bare Si(100), with buckled dimers (p(2×2)), reacted InMe3 (split into CH3In (on Si) and 2 × CH3 (on Si)), coverage 0.85 per nm² by r2SCAN on r2SCAN+rVV10 geometries (remark: other products may be lower) -> shift of the vacuum level by the adsorbate (relative to the adsorbate-free surface) -0.82 eV